Crystal & System & Method & Remark & Transition level above valence band of bixbyite In2O3 (+1/0) [eV] & Transition level below conduction band of bixbyite In2O3 (+1/0) [eV] & Transition level above valence band of amorphous Al2O3 (+1/0) [eV] & Transition level below conduction band of amorphous Al2O3 (+1/0) [eV] \\
\hline
an O vacancy near the interface of amorphous Al2O3 on bixbyite In2O3(001) & 4.7 Å into the bixbyite In2O3 from interface 1, at a site bonded to 4 In & DFT-HSE06 & one site in one model; one charge is only metastable; this method missed its lab check & 2.71 & -0.11 & 2.84 & 2.60 \\